Calculated properties

Within DFT (r2SCAN), MnMg₆N₅ [P6₃/mcm] is found to have an electron mass m* in the basal (ab) plane of 1.4 m0 and an electron effective mass along the c axis of 1.1 m0.
Na2Mn2VSe4 [C2/m] was studied in DFT (r2SCAN), where its electron effective mass along a equals 2.4 m0, its me*[010] equals 4.3 m0 and its electron effective mass perpendicular to the ab plane equals 37 m0.
FeSr₂O₃Br [P4/nmm] was studied in r2SCAN+U+rVV10, where its electron mass m* in the basal (ab) plane equals 20 m0.
Li3Cu2FeO6 [C2/m] was studied in r2SCAN+U, where its me*[010] equals 1.6 m0, its effective mass mn* for electrons 24° away from [101] equals 3.3 m0 and its effective mass mn* for electrons 18° away from [101̄] equals 36 m0.
NdPr₄N₅ [I4] was studied in DFT (r2SCAN), where its electron mass m* in the basal (ab) plane equals 0.074 m0 and its electron effective mass along the c axis equals 1.3 m0.
Within r2SCAN+rVV10, Cm₂GeCl₂ [P3̄m1] is found to have an electron mass m* in the basal (ab) plane of 0.27 m0 and an electron effective mass along the c axis of 0.98 m0.
Zr₃GeO₈ [I4̄2m] was studied in DFT (r2SCAN), where its electron mass m* in the basal (ab) plane equals 1.2 m0 and its electron effective mass along the c axis equals 3.8 m0.
Within r2SCAN+rVV10, SrC4O4·3H2O [P-1] is found to have an electron m* at 4° relative to the a axis of 1.7 m0, an electron effective mass me* (11° off the b-axis) of 4.1 m0 and an electron effective mass me* at 2° from the (001) normal of 44 m0.
Within r2SCAN+rVV10, MnBi₂Na₃Se₆ [P1̄] is found to have an effective mass mn* for electrons 18° away from [111̄] of 0.79 m0, an effective mass mn* for electrons 18° away from [11̄0] of 1.1 m0 and an effective mass mn* for electrons 23° away from [11̄1̄] of 2.2 m0.
TlIO₄ [I4₁/a] was studied in DFT (r2SCAN), where its electron mass m* in the basal (ab) plane equals 0.79 m0 and its electron effective mass along the c axis equals 1.0 m0.
Within r2SCAN+U+rVV10, VTl₃NaCl₆ [R3̄m] is found to have an electron mass m* in the basal (ab) plane of 0.55 m0 and an electron effective mass along the c axis of 0.89 m0.
PaAgLi₂Se₄ [P2/m] was studied in DFT (r2SCAN), where its me*[010] equals 5.0 m0 and its electron effective mass along [101] equals 8.6 m0.
CaSiB₂O₆ [R3̄] was studied in DFT (r2SCAN), where its electron mass m* in the basal (ab) plane equals 2.0 m0 and its electron effective mass along the c axis equals 2.7 m0.
AlLuO₃ [I4/mcm] was studied in DFT (r2SCAN), where its electron mass m* in the basal (ab) plane equals 0.59 m0 and its electron effective mass along the c axis equals 1.1 m0.
Within DFT (r2SCAN), W₂GdKO₈ [C2/c] is found to have an electron effective mass along [101̄] of 2.6 m0, an electron effective mass me* at 21° from the (001) normal of 3.8 m0 and a me*[010] of 18 m0.
Within r2SCAN+U, FeTlRb₂O₄ [I4̄] is found to have an electron mass m* in the basal (ab) plane of 0.58 m0 and an electron effective mass along the c axis of 0.92 m0.
Within r2SCAN+rVV10, NaMg₂(SO₃)₂(OH)·H₂O [P1̄] is found to have an effective electron mass at 19° to the b* axis of 2.5 m0, an effective mass mn* for electrons 14° away from [101] of 2.9 m0 and an effective mass mn* for electrons 13° away from [11̄1̄] of 4.8 m0.
Sr₃Na₂Cl₈ [C2/m] was studied in r2SCAN+rVV10, where its electron effective mass in a direction tilted 14 degrees from the c axis equals 0.43 m0, its me*[010] equals 0.44 m0 and its electron effective mass m* along a direction tilted 14° from the reciprocal axis a* equals 0.50 m0.
Within DFT (r2SCAN), In₂LiS₃Br [R3̄m] is found to have an electron mass m* in the basal (ab) plane of 0.44 m0 and an electron effective mass along the c axis of 0.48 m0.
Within r2SCAN+rVV10, TmTl₂KCl₆ [R3̄] is found to have an electron mass m* in the basal (ab) plane of 1.1 m0 and an electron effective mass along the c axis of 0.55 m0.
InPO₄·H₂O [P1̄] was studied in DFT (r2SCAN), where its effective mass mn* for electrons 27° away from [011̄] equals 0.43 m0, its effective mass mn* for electrons 20° away from [11̄1̄] equals 0.48 m0 and its effective mass mn* for electrons 13° away from [111] equals 0.51 m0.
C₂₆H₂₄CoN₁₀O₄S₄ [P1̄] was studied in r2SCAN+rVV10, where its effective mass mn* for electrons 11° away from [110] equals 5.1 m0, its effective mass mn* for electrons 18° away from [011] equals 18 m0 and its effective mass mn* for electrons 23° away from [11̄1] equals 39 m0.
Within r2SCAN+rVV10, RuK₂Br₂Cl₄ [Fmmm] is found to have an electron effective mass along a of 3.0 m0 and an electron effective mass along the c axis of 3.4 m0.
Within DFT (r2SCAN), V₂EuBa₂O₈ [R3̄m] is found to have an electron mass m* in the basal (ab) plane of 2.1 m0 and an electron effective mass along the c axis of 2.1 m0.
Rb4Y3ScS8 [R-3m] was studied in r2SCAN+rVV10, where its electron mass m* in the basal (ab) plane equals 0.68 m0 and its electron effective mass along the c axis equals 0.95 m0.
Within DFT (r2SCAN), Ba3ZnNp2O9 [P-3m1] is found to have an electron mass m* in the basal (ab) plane of 3.1 m0 and an electron effective mass along the c axis of 12 m0.
Np₄Na₃O₁₂ [C2/c] was studied in DFT (r2SCAN), where its me*[010] equals 10 m0 and its effective mass mn* for electrons 3° away from [101] equals 16 m0.
PdC10N2H10Cl2 [P-1] was studied in r2SCAN+rVV10, where its effective mass mn* for electrons 3° away from [011̄] equals 3.5 m0, its effective mass mn* for electrons 6° away from [111] equals 23 m0 and its electron effective mass m* along a direction tilted 26° from the reciprocal axis a* equals 32 m0.
Within DFT (r2SCAN), TaSbO₄ [P1̄] is found to have an electron effective mass in a direction tilted 3 degrees from the c axis of 1.3 m0, an electron m* at 7° relative to the a axis of 2.6 m0 and an effective electron mass at 7° to the b* axis of 11 m0.
ZrFe₂F₈ [C2/m] was studied in r2SCAN+U, where its electron effective mass in a direction tilted 6 degrees from the c axis equals 2.4 m0, its electron effective mass m* along a direction tilted 6° from the reciprocal axis a* equals 6.0 m0 and its me*[010] equals 7.8 m0.
CsLaIn2Br6 [R3] was studied in r2SCAN+rVV10, where its electron mass m* in the basal (ab) plane equals 30 m0 and its electron effective mass along the c axis equals 40 m0.
Within DFT (r2SCAN), CuSeO₃ [P1̄] is found to have an effective mass mn* for electrons 9° away from [101] of 8.7 m0.